r²SCAN+rVV10 predicts that non-crystalline Ge₂₈Se₃₆Si₃₆ (remark: a learned potential made the glass) has a mass density (ρ) of 3.933 g cm⁻³, a modulus of elasticity of 50.0 GPa, a mean coordination number of 3.26, an average bond length of 2.385 Å and an energy of formation from the elements of -0.0835 eV per atom.
r²SCAN+rVV10 predicts that non-crystalline In₀.₈₄Si₀.₁Sn₀.₀₆O₁.₅₈ (remark: a learned potential made the glass) has a mass density (ρ) of 6.431 g cm⁻³, a modulus of elasticity of 110 GPa, a mean cation coordination number of 5.47, an average bond length of 2.116 Å and an energy of formation from the elements of -1.91 eV per atom.
r²SCAN+rVV10 predicts that amorphous Hf64Sr22Sc14 oxynitride with 18% N (remark: a learned potential made the glass) has a mass density (ρ) of 7.530 g cm⁻³, a modulus of elasticity of 112 GPa, a mean cation coordination number of 5.94, an average bond length of 2.230 Å and an energy of formation from the elements of -3.27 eV per atom.
r²SCAN+rVV10 predicts that non-crystalline AlBaOxNy (Al:Ba = 89:11, O:N = 57:43) (remark: a learned potential made the glass) has a mass density (ρ) of 3.546 g cm⁻³, a modulus of elasticity of 159 GPa, a mean cation coordination number of 4.56, an average bond length of 2.041 Å and an energy of formation from the elements of -2.36 eV per atom.
r²SCAN+rVV10 predicts that non-crystalline Sn₀.₆₃Ga₀.₂₇W₀.₁O₁.₉₆₅ (remark: a learned potential made the glass) has a mass density (ρ) of 6.303 g cm⁻³, a modulus of elasticity of 118 GPa, a mean cation coordination number of 5.46, an average bond length of 2.007 Å and an energy of formation from the elements of -1.84 eV per atom.
r²SCAN+rVV10 gives non-crystalline Hf₀.₅₅Sr₀.₃₆Y₀.₀₉O₁.₅₉₅ (remark: a learned potential made the glass) a mass density (ρ) of 7.033 g cm⁻³, a modulus of elasticity of 90.5 GPa, a mean cation coordination number of 6.16, an average bond length of 2.286 Å and an energy of formation from the elements of -3.61 eV per atom.
r²SCAN+rVV10 predicts that non-crystalline Hf₀.₃₉Al₀.₃Mg₀.₁₈Ti₀.₁₃O₁.₆₇ (remark: a learned potential made the glass) has a mass density (ρ) of 6.347 g cm⁻³, a modulus of elasticity of 146 GPa, a mean cation coordination number of 5.63, an average bond length of 2.005 Å and an energy of formation from the elements of -3.41 eV per atom.
r²SCAN+rVV10 predicts that amorphous La60Si17Hf14Zr9 oxide (remark: a learned potential made the glass) has a mass density (ρ) of 6.101 g cm⁻³, a modulus of elasticity of 87.6 GPa, a mean cation coordination number of 6.25, an average bond length of 2.314 Å and an energy of formation from the elements of -3.64 eV per atom.
r²SCAN+rVV10 predicts that non-crystalline HfMgOxNy (Hf:Mg = 80:20, O:N = 59:41) (remark: a learned potential made the glass) has a mass density (ρ) of 8.981 g cm⁻³, a modulus of elasticity of 156 GPa, a mean cation coordination number of 5.65, an average bond length of 2.120 Å and an energy of formation from the elements of -2.75 eV per atom.
r²SCAN+rVV10 gives non-crystalline SiCaYOxNy (Si:Ca:Y = 63:32:5, O:N = 53:47) (remark: a learned potential made the glass) a mass density (ρ) of 3.050 g cm⁻³, a modulus of elasticity of 119 GPa, a mean cation coordination number of 4.82, an average bond length of 2.051 Å and an energy of formation from the elements of -2.27 eV per atom.
r²SCAN+rVV10 gives non-crystalline Zn₀.₅₆Ga₀.₂₉W₀.₁₅O₁.₄₄₅ (remark: a learned potential made the glass) a mass density (ρ) of 5.813 g cm⁻³, a modulus of elasticity of 83.9 GPa, a mean cation coordination number of 4.45, an average bond length of 1.932 Å and an energy of formation from the elements of -1.86 eV per atom.
r²SCAN+rVV10 gives non-crystalline As₉Sb₃₆Se₅₅ (remark: a learned potential made the glass) a mass density (ρ) of 5.156 g cm⁻³, a modulus of elasticity of 19.8 GPa, a mean coordination number of 2.56, an average bond length of 2.624 Å and an energy of formation from the elements of -0.148 eV per atom.
r²SCAN+rVV10 gives amorphous Sn69In24Al7 oxide (remark: a learned potential made the glass) a mass density (ρ) of 6.433 g cm⁻³, a modulus of elasticity of 118 GPa, a mean cation coordination number of 5.65, an average bond length of 2.068 Å and an energy of formation from the elements of -1.84 eV per atom.
r²SCAN+rVV10 gives amorphous Zn56Sn24W20 oxide (remark: a learned potential made the glass) a mass density (ρ) of 6.162 g cm⁻³, a modulus of elasticity of 81.0 GPa, a mean cation coordination number of 4.88, an average bond length of 1.983 Å and an energy of formation from the elements of -1.83 eV per atom.
r²SCAN+rVV10 gives non-crystalline ZrAlScOxNy (Zr:Al:Sc = 68:17:15, O:N = 70:30) (remark: a learned potential made the glass) a mass density (ρ) of 4.950 g cm⁻³, a modulus of elasticity of 145 GPa, a mean cation coordination number of 5.70, an average bond length of 2.104 Å and an energy of formation from the elements of -2.97 eV per atom.
r²SCAN+rVV10 predicts that non-crystalline Si₁₈Te₈₂ (remark: a learned potential made the glass) has a mass density (ρ) of 5.052 g cm⁻³, a modulus of elasticity of 17.5 GPa, a mean coordination number of 2.48, an average bond length of 2.659 Å and an energy of formation from the elements of 0.0615 eV per atom.